Calculated properties

Q: What does r2SCAN meta-GGA give for Ba3Hf3Sb2P4 [P-1]?
A: The electronic DOS in a window of about ±0.4 eV centered on the Fermi energy is 0.203 states/eV per atom.